Calculated properties

trigonal SrBi2O6 (P-31m, trigonal) / DFT-r2SCAN / orientationally averaged coefficient of linear thermal expansion α_L at 300 K from fully quasiharmonic r²SCAN calculations: 6.9 ×10⁻⁶ K⁻¹ / fraction of the positive contribution to thermal expansion canceled by modes with negative Grüneisen parameters at 300 K (r2SCAN): 8 %
InNbO4 (P2/c) / DFT-r2SCAN / orientationally averaged coefficient of linear thermal expansion α_L at 300 K from fully quasiharmonic r²SCAN calculations: 4.5 ×10⁻⁶ K⁻¹ / fraction of the positive contribution to thermal expansion canceled by modes with negative Grüneisen parameters at 300 K (r2SCAN): 3 %
tetragonal YNi4Ge2 (P42/mnm, tetragonal) / DFT-r2SCAN / orientationally averaged coefficient of linear thermal expansion α_L at 300 K from fully quasiharmonic r²SCAN calculations: 12.5 ×10⁻⁶ K⁻¹ / fraction of the positive contribution to thermal expansion canceled by modes with negative Grüneisen parameters at 300 K (r2SCAN): 0.00 %
rhombohedral Rh3Tl2S2 (R-3m, rhombohedral) / r2SCAN+rVV10 / orientationally averaged coefficient of linear thermal expansion α_L at 300 K from fully quasiharmonic r²SCAN calculations: 17.4 ×10⁻⁶ K⁻¹ / fraction of the positive contribution to thermal expansion canceled by modes with negative Grüneisen parameters at 300 K (r2SCAN): 0.00 % / lowest linear thermal expansion coefficient in any direction at 300 K (r2SCAN): 8.7 ×10⁻⁶ K⁻¹ / highest linear thermal expansivity over all directions at 300 K from r2SCAN: 27.5 ×10⁻⁶ K⁻¹
Sr-åkermanite (strontium magnesium disilicate) (P-421m, tetragonal) / DFT-r2SCAN / orientationally averaged coefficient of linear thermal expansion α_L at 300 K from fully quasiharmonic r²SCAN calculations: 9.4 ×10⁻⁶ K⁻¹ / fraction of the positive contribution to thermal expansion canceled by modes with negative Grüneisen parameters at 300 K (r2SCAN): 0.00 %
monoclinic Sr2MgAg2 (C2/c, monoclinic) / DFT-r2SCAN / orientationally averaged coefficient of linear thermal expansion α_L at 300 K from fully quasiharmonic r²SCAN calculations: 22.5 ×10⁻⁶ K⁻¹ / fraction of the positive contribution to thermal expansion canceled by modes with negative Grüneisen parameters at 300 K (r2SCAN): 0.00 %
tetragonal Zr3Se (P42/n, tetragonal) / DFT-r2SCAN / orientationally averaged coefficient of linear thermal expansion α_L at 300 K from fully quasiharmonic r²SCAN calculations: 9.7 ×10⁻⁶ K⁻¹ / fraction of the positive contribution to thermal expansion canceled by modes with negative Grüneisen parameters at 300 K (r2SCAN): 0.00 %
tetragonal yttrium tetraboride (P4/mbm, tetragonal) / DFT-r2SCAN / orientationally averaged coefficient of linear thermal expansion α_L at 300 K from fully quasiharmonic r²SCAN calculations: 5.6 ×10⁻⁶ K⁻¹ / fraction of the positive contribution to thermal expansion canceled by modes with negative Grüneisen parameters at 300 K (r2SCAN): 0.00 %; vs expt.: linear thermal expansion coefficient = 7.68 10⁻⁶/K (293 to 1273 K)